Calculated properties

Formula; System; Theory; Remark; Result
Si0.5Ge0.5(100) with coadsorbed OH (on every dimer Si) and H (on every dimer Ge) in an alternating-side pattern along the row; etch step (*Ge)2(*GeH)Si(OH) + HF(g) → (*Ge)2(*GeH)SiF + H2O(g) (HF replacing OH), at the Si that starts bonded to O at 1.66, Ge at 2.39, Ge at 2.39 and Ge at 2.46 Å, whose 1.66 Å bond breaks, 1.22 nm² cell; r²SCAN+rVV10; "not checked against measurements; one random arrangement of the alloy"; "ΔE_ads prior to reaction (< 0 when bound) -0.70 eV; E(separated products) − E(separated reactants) -0.40 eV; energy of the adsorbed products relative to the separated reactants -0.87 eV; desorption energy E_des of the volatile product 0.46 eV"
Cl-terminated Si(001)-(2×1) with one subsurface C atom directly below the reaction site; "reaction GeH4(g) + Cl* → H* + GeH3Cl(g) (exchange with a surface group; the two bonds swap partners) at a surface Si atom, 2.36 nm² cell"; HSE06-D3(BJ)//r²SCAN+rVV10; not checked against measurements; "adsorption energy of the reactant before it reacts (negative values mean binding) -0.20 eV; energy of reaction between isolated reactants and isolated products 0.23 eV; reaction energy ΔE, separated reactants → adsorbed products (before desorption) -0.08 eV; desorption energy E_des (gaseous product) 0.30 eV"